{"compound": "trigonal VPbKCl6", "space_group": "P312, #149", "method": "r2SCAN+U+rVV10", "m_n* parallel to the (001) plane [m0]": 15, "electron effective mass m_e* along the c direction [m0]": 4.5}